Ag solutes at the symmetric Σ7 (21-30)[0001] tilt boundary in hcp Ru, substitutional solute on the Ru site, 3.28 atoms nm⁻²
functional: r2SCAN meta-GGA
closest Ag-Ru approach: 2.73 Å
Bader partial charge on the Ag solute: -0.02 e
Δδn (normal expansion, relative to clean GB): 0.11 Å